First-principles data

r2SCAN (Freysoldt) predicts that threefold vacancy beside Sn in HfO2 at Δμ(O) = −2 eV (remark: Fermi level 2 eV below the conduction edge) has a formation energy of 3.40 eV.